Q: What does r2SCAN on r2SCAN+rVV10 geometries give for a Pca2_1 Hf₀.₅Zr₀.₅O₂ (100) slab in vacuum (6 cation layers) (polar axis c, Hf and Zr in alternate planes, 1×2 cell, bare, doped with 2 Sm for Hf and 1 O vacancy per 51 Å² cell, dopants in the second cation layer at the face with the lower vacuum level before doping) (remark: the same calculation in r2SCAN+rVV10 missed its lab check; the doped film is only metastable with the dopants in the middle; includes a rearrangement of a face with the dopants in the middle)?
A: The segregation energy from the film's middle (negative if favorable) is -0.077 eV per Sm.